Simulation summary

* clean Cu(111) surface, HfCl4 adsorbed on a full inhibitor layer of 1-octanethiol (bound by OctSH → C8H17S* + ½ H2; 6.1 per nm²), 1.48 nm² periodic slab model: transition-state theory on optB88-vdW//r2SCAN+rVV10 (remark: not checked against measurements; with estimated vibrations) log10 of the molecular desorption rate constant in s⁻¹ at 150 °C 12.4
* gas-phase reaction WF4 + SiH4 → WHF3 + SiH3F: r2SCAN-D4//PBE0-D3(BJ) (remark: not checked against measurements) ΔH_298K for the reaction 5.6 kJ mol⁻¹
* gas-phase dissociative ionization e⁻ + SnMe2(OH)2 → SnMe2(OH) + OH⁺ + 2 e⁻: CCSD(T)//ωB97X-D3(BJ) (remark: not checked against measurements) thermochemical onset at 0 K 17.08 eV
* α-aluminum(III) oxide, (V_O–V_O) defect complex, charge +1, spin 1/2, about Ci symmetry, nucleus: O with 4 Al at 1.87 to 1.96 Å, 3.22 Å from the atom with the most spin, mean of 2 alike: r2SCAN on HSE06 geometries nuclear quadrupole coupling constant of ¹⁷O 2.81 MHz, spin-up minus spin-down electron count in the atom's Voronoi cell 0.024 electrons
* NiSi (nickel monosilicide) (space group Pnma, #62), isolated 1.17 nm thick (010) slab, slab of 7 atomic layers, ordered F adlayer (3.5 atoms/nm²) on the top surface, 300 K, transport along [100]: DFT-r2SCAN (remark: not checked against measurements) width-normalized ballistic conductance 7.83 G₀/nm, area-normalized ballistic conductance 0.520 ×10¹⁵ S/m², per-area ballistic conductance ratio (G/A)/(G/A)_bulk 0.803, conductivity relative to bulk at the same constant relaxation time 0.538, ballistic conductance ratio G/G_clean (same crystallographic direction) 0.870
* β-phase Si3N4(0001) covered by 6.0 OH and 6.0 NH per nm², reaction O-H* + MoO2Br2 → O-MoOBr2(OH)*, 1.50 nm² periodic slab model: r2SCAN+rVV10 (remark: not checked against measurements; the slab has a lower form) ΔE_rxn (separated reactants → adsorbed products) -0.55 eV
* TaN (tantalum(III) nitride) (space group P-6m2, #187), vacancy-mediated copper diffusion, on the Ta sublattice, in a pair with one Ta vacancy: RPBE on r2SCAN geometries (remark: the same calculation in r2SCAN missed its lab check) diffusion activation energy at constant vacancy concentration 2.26 eV
* alpha-quartz silicon(IV) oxide (space group P3221, #154), Na_i defect, charge 0, spin 1/2, about C1 symmetry, nucleus: O with 2 Si at 1.60 to 1.71 Å and 1 Na at 2.34 Å, 1.71 Å from the atom with the most spin: DFT-HSE06 (remark: this charge is never the stable one) spin-up minus spin-down p occupation in the atom's PAW sphere 0.010 electrons
* erbium-doped wurtzite GaN (50% of cation sites), no applied stress, one SQS realization with cell contents Ga24Er24N48, uniformly poled (one domain): DFT-r2SCAN (remark: not checked against measurements) stress-form piezoelectric constant (e33) 2.34 C/m², stress-form piezoelectric constant (e31) -0.56 C/m², stress-form piezoelectric constant (e15) -0.19 C/m², effective piezoelectric stress coefficient e31,f of a clamped film -2.17 C/m²
* solid Zr(C14H18Si2)(NEt2)2 (C14H18Si2 has SMILES C[Si]1(C)c2ccc[c-]2[Si](C)(C)c2ccc[c-]21), molecular solid, P21/c, 4 f.u. per primitive cell: r2SCAN+rVV10//rev-vdW-DF2 (remark: the same calculation in rev-vdW-DF2 missed its lab check on differences between like compounds) electronic energy change on sublimation (no vibrational terms) 149.3 kJ mol⁻¹, estimated sublimation enthalpy ΔH_sub at 298 K (static ΔE_sub − 2RT) 144.3 kJ mol⁻¹
* In-Ga-Zn oxide (amorphous, 3:1:1 metal atomic ratio), O atom (bonded to 4 In; 3.08 Å from the defect) at interstitial H (charge +1; as a hydroxyl; nearest metals In at 2.6 Å, In at 2.7 Å, Zn at 2.9 Å, In at 2.9 Å and In at 3.1 Å): HSE06 on r2SCAN geometries (remark: such values missed their lab check; a learned potential made the glass) C_Q (e²qQ/h) of ¹⁷O -2.84 MHz
* alpha-gallium sesquioxide, W_i defect: DFT-HSE06 (remark: a lower state may be missing; an unsure finite-size correction; this method missed its lab check on levels) emission bandwidth at 300 K for electron capture by a center of charge +6 0.72 eV
* elementary step *Al(C2H5)(acac) → *Al(C2H5) + *acac on the Al/Ir termination of IrAl(110), acac: acetylacetonate: rev-vdW-DF2 (remark: this method missed its lab check; the saddle has no imaginary mode on a rigid slab; the surface itself rearranges; a much lower path may exist) energy barrier for the surface reaction from the adsorbed initial state 1.38 eV
* the reaction Rh(C2H4)2(Cp)* → Rh(cyclo[CCHCHCHCH])(C2H4)2* + H* on Rh(111) precovered with 1.9 (Cp) per nm², 1.57 nm² cell: RPBE//rev-vdW-DF2 (remark: any barrier to entering the layer is left out) TS energy vs. gas-phase reactant 1.38 eV
* Al3Nb (niobium trialuminide) (space group I4/mmm, #139), Nb randomly substituted for Al, D0₂₂ structure, 12.0 defects per 100 lattice sites, i.e. 16% of the Al sublattice, static lattice, directionally averaged: PBEsol + Kubo-Greenwood (remark: not checked against measurements; may be somewhat high, as the method gives the perfect crystal a resistivity too; the host has few or slow carriers, so it may be off severalfold) ρ_res 238 uOhm cm, residual electrical resistivity normalized by defect concentration 20 μΩ cm per % of sites
* In-Ga-Zn oxide (amorphous, 1:1:2 metal atomic ratio), O atom (bonded to 3 In and 1 Zn; to 2 In and 2 Zn without the defect; 2.08 Å from the defect) at an O vacancy holding one H (charge -1; as H on metal; the missing O was bonded to 1 In, 1 Ga and 2 Zn; nearest metals Zn at 2.0 Å, Ga at 2.0 Å, In at 2.1 Å, Zn at 2.3 Å and Zn at 3.4 Å): DFT-r2SCAN (remark: not checked against measurements; a learned potential made the glass; it may ionize in a larger cell; metals trap two of the electrons, and in HSE06 such forms are almost never as stable as charge +1; without the cell's charged background, about 0.2 eV higher per unit of positive charge; with the core hole its sign may differ) initial-state O 1s binding energy relative to the average for oxygen in the defect-free film -0.26 eV, initial-state oxygen 1s core-electron binding energy minus that of the same atom without the defect 0.05 eV
* the reaction Rh(C2H4)(Cp)* → Rh(Cp)* + C2H4* on Si-terminated MnP-type RhSi(011) (axes b < a < c): harmonic transition-state theory on RPBE//rev-vdW-DF2 log10 of the forward rate coefficient in s⁻¹ at 200 °C 10.2, log10 of the forward rate coefficient in s⁻¹ at 300 °C 10.9, log10 of the forward rate coefficient in s⁻¹ at 400 °C 11.4, log10 k_b (s⁻¹ per site, unit coverages) at 300 °C 1.3
* ordered Sc0.125Al0.875N (space group Cm, #8), W_i defect, alloy with ordered site occupancies: DFT-HSE06 (remark: a lower state may be missing; spin-orbit coupling matters here, and is left out; less sure for a partly filled d or f shell; the host's gap may be too narrow; this method missed its lab check) trap level E_t − E_v (2+/+) 2.96 eV, trap depth E_c − E_t (2+/+) 2.42 eV, trap level E_t − E_v (+/0) 4.14 eV, trap depth E_c − E_t (+/0) 1.23 eV
* substrate-free film comprising 2 (111) cation planes of the cubic ZrO2 crystal (P-43m), pristine surface: r2SCAN+rVV10 (remark: not checked against measurements; the film left that phase as it relaxed, and what it became depends on the search) mean cation–O bond length for 3-coordinate O at the surface 2.23 Å, average Bader charge of 3-fold coordinated surface O -1.35 e, mean cation–O bond length for 4-coordinate O at the surface 2.19 Å, average Bader charge of 4-fold coordinated surface O -1.33 e
* hydroxylated monoclinic HfO2 (-111) facet with 2.3 terminal OH and 2.3 μ-OH groups per nm², surface Hf atom (bonded to 7 O; 1.8 Å below the adsorbate-free surface's top heavy atom) beside reacted BuPO3H2 (split into C4H10O3P (on Hf) and H (on O)), adsorbed at a surface density of 0.76 × 10¹⁴ per cm²: PBEsol ΔSCF on r2SCAN+rVV10 geometries (remark: its lab check passed, but had no case like this; its calibration, in a metal, may not carry over; other products may be lower; less sure for a transition metal in a compound) Hf 4f7/2 binding energy (referenced to the vacuum level of the adsorbate-free surface, calibrated to one measured line) 21.10 eV
* a-TiO2 with an OH site density of 4.1 sites/nm², reaction [C4H10O3P]* + Ru(tmm)(CO)3 → [C4H10O3P]Ru(tmm)(CO)2* + CO (Ru(tmm)(CO)3 = tricarbonyl(trimethylenemethane)ruthenium) at a full inhibitor layer of butylphosphonic acid (bound by BuPO3H2 + OH* → PC4H10O3* + H2O; 3.4 per nm²), less one molecule per cell,, 1.46 nm² periodic slab model: optB88-vdW//r2SCAN+rVV10 (remark: not checked against measurements; one patch of a glass that a learned potential made; the reference layer relaxed to a lower form) ΔE, separated reactants → separated products 0.77 eV
* TiSi2 (space group Fddd), Pd migration by the vacancy mechanism, on Si's site, paired with a vacancy of Si, axes a < b < c: optB86b-vdW on r2SCAN geometries (remark: not checked against measurements; an upper bound; activation energies built on it missed their lab check) migration barrier within the (001) plane 1.05 eV, E_m (3D), upper bound 1.06 eV, energy of the highest solute–vacancy exchange transition state above the lowest-energy solute–vacancy pair 0.88 eV
* Ir (iridium) (space group Fm-3m, #225), isolated 1.09 nm thick (110) slab, 8-atomic-layer slab, ordered Cl adsorption on the top side at a coverage of 9.5 × 10¹⁴ atoms/cm²: RPBE on rescaled r2SCAN geometries (remark: this method missed its lab check on elements' work functions) electron work function W, mean of the top and bottom sides 5.23 eV
* Al3Sc (scandium trialuminide) (space group Pm-3m, #221), iodine diffusing interstitially, highest transition state on the 3D diffusion pathway, I neighbors Al ×6 and Sc ×2, host Al moved off-lattice, with I dislodging one Al and taking its place in the equilibrium geometry: DFT-r2SCAN (remark: rough, from a coarse k-mesh) Ω_rel 47.2 Å³
* otherwise Br-terminated Si(001)-(2×1), reaction SiH2Cl2(g) → SiH2Cl* + Cl* (dissociative adsorption) at the two atoms of one dimer (bare Si and bare Si), 2.36 nm² simulation cell: r2SCAN+rVV10 (remark: this method missed its lab check on barriers) activation barrier relative to the adsorbed state 0.15 eV, energy of the transition state above the separated reactants -0.50 eV, energy barrier of the reverse step 1.69 eV, ΔE‡_overall, largest rise from any state to a subsequent one 0.15 eV
* CuAu-type In0.5Ga0.5As, Nb_Ga defect, overall spin moment 1 μB when the defect charge is +1, 2 μB when it is 0: DFT-r2SCAN mass-weighted lattice relaxation ΔQ between the +1 and 0 charge states 1.33 amu^½ Å, largest atomic displacement between the +1 and 0 charge states 0.05 Å
* bare Mo(110) versus amorphous Si3N4 with 4.3 NH2 and 4.3 NH per nm², initial uptake of Mo(CO)6 after the inhibitor benzenethiol (100 Pa; a layer with a one-molecule gap in each cell wherever it stays), p_precursor = 10 Pa: transition-state theory on rev-vdW-DF2//r2SCAN+rVV10 (no better than guessing on published processes) (remark: this method missed its lab check on sticking probabilities; first steps on ideal surfaces, not a film's selectivity; one patch of a glass that a learned potential made; the slab has a lower form; this approach missed its lab check on selectivity; uptake on Mo(110) may be too high) log10 of the Mo(110)/Si3N4 uptake rate ratio at 150 °C 13.2, log10 of the Mo(110)/Si3N4 uptake rate ratio at 250 °C 11.5, log10 of the Mo(110)/Si3N4 uptake rate ratio at 350 °C 10.3
* Al (aluminium) (space group Fm-3m, #225): DFT-PBEsol (remark: not checked against measurements) E_f(V_Al + Al_i) at infinite separation 3.61 eV
* BN* → B* + N* on Si-terminated tetragonal WSi2(112): RPBE//rev-vdW-DF2 (remark: the surface itself rearranges) energy barrier for the surface reaction from the adsorbed initial state 1.35 eV
* pair of neutral Ca and Pb atoms in vacuum, lowest potential curve found, separated-atom asymptote set to zero: scalar-relativistic PBE0 (remark: not checked against measurements; lacks spin-orbit coupling, which matters here) V(r = 1.6 Å) 20.67 eV, V(r = 1.8 Å) 10.07 eV, V(r = 2 Å) 4.848 eV, V(r = 2.2 Å) 2.037 eV, V(r = 2.4 Å) 0.190 eV, V(r = 2.6 Å) -0.763 eV
* gas-phase abstraction TS connecting the reactants ZrCl4 + CH3 to the products ZrCl3 + CH3Cl, S = 1/2 pathway: ωB97X-D3(BJ) d(Zr–Cl) of the breaking bond 2.36 Å, Zr–Cl Mayer BO (bond being broken) 0.93, forming C–Cl bond length 2.08 Å, Mayer's bond order for the nascent carbon-chlorine bond 0.51
* gaseous AsI, name: arsenic monoiodide: ωB97X-D3(BJ) zero-point energy correction 0.017 eV, harmonic vibrational wavenumber 280 cm-1